Computed values

r2SCAN with half a core hole run on InGaZnO4 in the amorphous phase, O atom (neighbours Ga at 1.87 Å (which has 4 O), Ga at 1.92 Å (4 O), In at 2.11 Å (5 O); 2.56 Å from the defect) at an O vacancy (charge +2; the missing O was bonded to 2 In and 2 Ga; nearest metals Ga at 2.2 Å, In at 2.3 Å, Ga at 2.3 Å, In at 2.7 Å and Zn at 3.0 Å), broadened by 1 eV, energy scale aligned to the experimental peak of ZnO (remark: such values missed their lab check; a learned potential made the glass; includes a lasting rearrangement of the glass) finished: X-ray absorption onset E_onset at the O K edge (0.25 Mb criterion) = 531.59 eV, O K-edge XAS centroid (528–548 eV) = 539.03 eV, 1st peak energy in O K-XANES (of 4 peaks) = 533.5 eV, E_peak (O K-edge XAS, 2nd of 4 peaks) = 536.2 eV, photon energy at the 3rd of 4 O K-edge absorption maxima = 538.0 eV, energy position of peak 4 of 4 in the O K-edge X-ray absorption near-edge structure = 542.7 eV
LAK with a full core hole on r2SCAN geometries run on amorphous mixed oxide of indium, gallium and zinc in the atomic proportions 3:1:2, O atom (neighbours Zn at 1.94 Å (which has 5 O), In at 2.12 Å (5 O), In at 2.31 Å (6 O), In at 2.33 Å (6 O)), defect-free quenched configuration #1, spectral broadening 1 eV, measured ZnO peak used as the energy calibration standard (remark: such values missed their lab check; a learned potential made the glass) finished: X-ray absorption onset E_onset at the O K edge (0.25 Mb criterion) = 531.73 eV, O K-edge XAS centroid (528–548 eV) = 538.22 eV, 1st peak energy in O K-XANES (of 2 peaks) = 533.2 eV, E_peak (O K-edge XAS, 2nd of 2 peaks) = 536.3 eV
LAK with a full core hole on r2SCAN geometries run on amorphous In2O3, O atom (neighbours In at 2.05 Å (which has 4 O), In at 2.07 Å (5 O), In at 2.08 Å (5 O)), defect-free, quenched sample 2, 1 eV broadening, energy scale calibrated to ZnO's measured peak (remark: such values missed their lab check; a learned potential made the glass) finished: X-ray absorption onset E_onset at the O K edge (0.25 Mb criterion) = 531.39 eV, O K-edge XAS centroid (528–548 eV) = 538.26 eV, 1st peak energy in O K-XANES (of 3 peaks) = 534.0 eV, E_peak (O K-edge XAS, 2nd of 3 peaks) = 537.4 eV, photon energy at the 3rd of 3 O K-edge absorption maxima = 539.4 eV
r2SCAN with half a core hole run on amorphous mixed oxide of indium, gallium and zinc in the atomic proportions 5:1:6, O atom (neighbours Zn at 2.00 Å (which has 4 O), In at 2.10 Å (5 O), In at 2.11 Å (6 O), Zn at 2.13 Å (4 O); 2.59 Å from the defect) at an O vacancy (charge 0; the missing O was bonded to 2 In and 2 Zn; nearest metals In at 1.4 Å, Zn at 2.2 Å, Zn at 2.6 Å, Zn at 2.6 Å and In at 2.7 Å), broadened by 1 eV, energy scale aligned to the experimental peak of ZnO (remark: such values missed their lab check; a learned potential made the glass) finished: X-ray absorption onset E_onset at the O K edge (0.25 Mb criterion) = 531.22 eV, O K-edge XAS centroid (528–548 eV) = 538.81 eV, 1st peak energy in O K-XANES (of 3 peaks) = 534.1 eV, E_peak (O K-edge XAS, 2nd of 3 peaks) = 539.6 eV, photon energy at the 3rd of 3 O K-edge absorption maxima = 545.5 eV
r2SCAN with half a core hole run on amorphous mixed oxide of indium, gallium and zinc in the atomic proportions 4:1:1, random O atom, pristine (remark: such values missed their lab check; a learned potential made the glass) finished: photon energy at which the O K-edge absorption cross-section rises to 0.25 Mb (mean of 32 sites, 1 eV broadening, calibrated on the experimental ZnO peak) = 531.75 eV, onset energy E_onset of the O K absorption edge at 0.25 Mb (smallest of 32 site values, 1 eV broadening, calibrated against the measured ZnO peak) = 530.89 eV, maximum O K-edge absorption onset over 32 sites (cross-section threshold 0.25 Mb, 1 eV broadening, calibrated to the measured ZnO peak) = 533.05 eV, site-to-site variation in the oxygen K-edge onset (1σ, 32 sites) = 0.52 eV, mean O K-edge onset energy of the 7 sites coordinated by 2 In and 1 Ga (at a cross section of 0.25 Mb, 1 eV broadening, aligned to the experimental ZnO peak) = 531.88 eV, O K-edge XAS onset energy averaged over the 3 sites coordinated by 2 In, 1 Ga and 1 Zn (at a cross section of 0.25 Mb, broadened by 1 eV, aligned to the experimental ZnO peak) = 531.81 eV
LAK with a full core hole on r2SCAN geometries run on amorphous Ga2O3, O atom (of those within 4 Å) whose 1s level changes most at an O vacancy (charge +2) (remark: such values missed their lab check; a learned potential made the glass; some sites aren't minima in HSE06; some sites include a lasting rearrangement of the glass) finished: photon energy at which the O K-edge absorption cross-section rises to 0.25 Mb (mean of 16 sites, 1 eV broadening, calibrated on the experimental ZnO peak) = 532.69 eV, onset energy E_onset of the O K absorption edge at 0.25 Mb (smallest of 16 site values, 1 eV broadening, calibrated against the measured ZnO peak) = 532.08 eV, maximum O K-edge absorption onset over 16 sites (cross-section threshold 0.25 Mb, 1 eV broadening, calibrated to the measured ZnO peak) = 533.18 eV, site-to-site variation in the oxygen K-edge onset (1σ, 16 sites) = 0.32 eV, 16-site mean of the normalised first moment M_1/M_0 of the O K-edge XAS (528–548 eV integration window, 1 eV broadening, calibrated against the measured ZnO peak) = 538.80 eV, O K-edge NEXAFS centroid position over 528–548 eV, lowest among 16 sites, after broadening by 1 eV and aligning to the peak measured for ZnO = 538.42 eV
r2SCAN with a full core hole run on In-Ga-O in the amorphous phase (In:Ga at. ratio 3:1), hydroxyl's O at interstitial H (charge +1) (remark: such values missed their lab check; a learned potential made the glass; some sites aren't minima in HSE06; some sites include a lasting rearrangement of the glass) finished: photon energy at which the O K-edge absorption cross-section rises to 0.25 Mb (mean of 16 sites, 1 eV broadening, calibrated on the experimental ZnO peak) = 533.50 eV, onset energy E_onset of the O K absorption edge at 0.25 Mb (smallest of 16 site values, 1 eV broadening, calibrated against the measured ZnO peak) = 532.73 eV, maximum O K-edge absorption onset over 16 sites (cross-section threshold 0.25 Mb, 1 eV broadening, calibrated to the measured ZnO peak) = 534.24 eV, site-to-site variation in the oxygen K-edge onset (1σ, 16 sites) = 0.35 eV, mean O K-edge onset energy of the 4 sites coordinated by 2 In and 1 Ga (at a cross section of 0.25 Mb, 1 eV broadening, aligned to the experimental ZnO peak) = 533.70 eV, photon energy at which the O K-edge absorption cross-section rises to 0.25 Mb (mean of the 9 sites where the absorber is bonded to 3 In, 1 eV broadening, calibrated on the experimental ZnO peak) = 533.33 eV
LAK with a full core hole on r2SCAN geometries run on amorphous mixed oxide of indium, gallium and zinc in the atomic proportions 4:2:3, O atom (neighbours Ga at 1.82 Å (which has 4 O), In at 2.06 Å (5 O), In at 2.15 Å (5 O)), defect-free quenched configuration #4, spectral broadening 1 eV, measured ZnO peak used as the energy calibration standard (remark: such values missed their lab check; a learned potential made the glass) finished: X-ray absorption onset E_onset at the O K edge (0.25 Mb criterion) = 531.74 eV, O K-edge XAS centroid (528–548 eV) = 538.80 eV, 1st peak energy in O K-XANES (of 5 peaks) = 533.2 eV, E_peak (O K-edge XAS, 2nd of 5 peaks) = 536.4 eV, photon energy at the 3rd of 5 O K-edge absorption maxima = 538.3 eV, energy position of peak 4 of 5 in the O K-edge X-ray absorption near-edge structure = 541.9 eV
r2SCAN with a full core hole run on In-Ga-O in the amorphous phase (In:Ga at. ratio 1:1), O atom (neighbours Ga at 1.82 Å (which has 4 O), In at 2.04 Å (4 O), In at 2.16 Å (5 O)), quenched sample #2, defects: none, rearranged to lower energy, broadening: 1 eV, energy calibration: measured ZnO peak (remark: such values missed their lab check; a learned potential made the glass) finished: X-ray absorption onset E_onset at the O K edge (0.25 Mb criterion) = 532.19 eV, O K-edge XAS centroid (528–548 eV) = 538.34 eV, 1st peak energy in O K-XANES (of 3 peaks) = 534.7 eV, E_peak (O K-edge XAS, 2nd of 3 peaks) = 537.5 eV, photon energy at the 3rd of 3 O K-edge absorption maxima = 543.0 eV
r2SCAN with half a core hole run on amorphous In-Ga-Zn oxide (In:Ga:Zn = 1:1:4), O atom (neighbours Zn at 2.01 Å (which has 4 O), In at 2.10 Å (5 O), Zn at 2.10 Å (5 O), In at 2.17 Å (5 O)), defect-free, quenched sample 3, 1 eV broadening, energy scale calibrated to ZnO's measured peak (remark: such values missed their lab check; a learned potential made the glass) finished: X-ray absorption onset E_onset at the O K edge (0.25 Mb criterion) = 531.20 eV, O K-edge XAS centroid (528–548 eV) = 538.80 eV, 1st peak energy in O K-XANES (of 4 peaks) = 532.8 eV, E_peak (O K-edge XAS, 2nd of 4 peaks) = 535.7 eV, photon energy at the 3rd of 4 O K-edge absorption maxima = 540.1 eV, energy position of peak 4 of 4 in the O K-edge X-ray absorption near-edge structure = 544.6 eV
r2SCAN with half a core hole run on amorphous mixed oxide of indium, gallium and zinc in the atomic proportions 1:3:2, O atom (neighbours Ga at 1.90 Å (which has 5 O), In at 2.09 Å (5 O), In at 2.22 Å (6 O)), defect-free quenched configuration #2, spectral broadening 1 eV, measured ZnO peak used as the energy calibration standard (remark: such values missed their lab check; a learned potential made the glass) finished: X-ray absorption onset E_onset at the O K edge (0.25 Mb criterion) = 531.39 eV, O K-edge XAS centroid (528–548 eV) = 538.74 eV, 1st peak energy in O K-XANES (of 3 peaks) = 533.4 eV, E_peak (O K-edge XAS, 2nd of 3 peaks) = 543.2 eV, photon energy at the 3rd of 3 O K-edge absorption maxima = 545.8 eV
LAK with a full core hole on r2SCAN geometries run on In-Zn-O in the amorphous phase (In:Zn at. ratio 1:3), O atom (neighbours Zn at 1.99 Å (which has 3 O), Zn at 2.02 Å (4 O), In at 2.13 Å (6 O), In at 2.30 Å (6 O)), defect-free quenched configuration #4, spectral broadening 1 eV, measured ZnO peak used as the energy calibration standard (remark: such values missed their lab check; a learned potential made the glass) finished: X-ray absorption onset E_onset at the O K edge (0.25 Mb criterion) = 531.99 eV, O K-edge XAS centroid (528–548 eV) = 538.21 eV, 1st peak energy in O K-XANES (of 2 peaks) = 534.3 eV, E_peak (O K-edge XAS, 2nd of 2 peaks) = 539.1 eV
r2SCAN with half a core hole run on amorphous mixed oxide of indium, gallium and zinc in the atomic proportions 2:1:2, O atom (neighbours Zn at 1.95 Å (which has 4 O), In at 2.08 Å (5 O), Ga at 2.15 Å (5 O), Zn at 2.18 Å (5 O)), defect-free quenched configuration #2, spectral broadening 1 eV, measured ZnO peak used as the energy calibration standard (remark: such values missed their lab check; a learned potential made the glass) finished: X-ray absorption onset E_onset at the O K edge (0.25 Mb criterion) = 531.11 eV, O K-edge XAS centroid (528–548 eV) = 538.77 eV, 1st peak energy in O K-XANES (of 4 peaks) = 534.1 eV, E_peak (O K-edge XAS, 2nd of 4 peaks) = 537.0 eV, photon energy at the 3rd of 4 O K-edge absorption maxima = 540.4 eV, energy position of peak 4 of 4 in the O K-edge X-ray absorption near-edge structure = 544.4 eV
r2SCAN with half a core hole run on amorphous mixed oxide of indium, gallium and zinc in the atomic proportions 10:1:1, O atom (neighbours In at 2.10 Å (which has 6 O), Ga at 2.11 Å (5 O), In at 2.16 Å (6 O), In at 2.17 Å (6 O)), defect-free quenched configuration #2, spectral broadening 1 eV, measured ZnO peak used as the energy calibration standard (remark: such values missed their lab check; a learned potential made the glass) finished: X-ray absorption onset E_onset at the O K edge (0.25 Mb criterion) = 531.77 eV, O K-edge XAS centroid (528–548 eV) = 538.69 eV, 1st peak energy in O K-XANES (of 3 peaks) = 534.7 eV, E_peak (O K-edge XAS, 2nd of 3 peaks) = 540.0 eV, photon energy at the 3rd of 3 O K-edge absorption maxima = 544.0 eV
r2SCAN with a full core hole run on amorphous mixed oxide of indium, gallium and zinc in the atomic proportions 3:1:1, O atom (neighbours Ga at 1.95 Å (which has 5 O), In at 2.12 Å (6 O), In at 2.18 Å (6 O), In at 2.18 Å (6 O)), defect-free quenched configuration #3, spectral broadening 1 eV, measured ZnO peak used as the energy calibration standard (remark: such values missed their lab check; a learned potential made the glass) finished: X-ray absorption onset E_onset at the O K edge (0.25 Mb criterion) = 532.31 eV, O K-edge XAS centroid (528–548 eV) = 538.69 eV, 1st peak energy in O K-XANES (of 2 peaks) = 534.1 eV, E_peak (O K-edge XAS, 2nd of 2 peaks) = 539.3 eV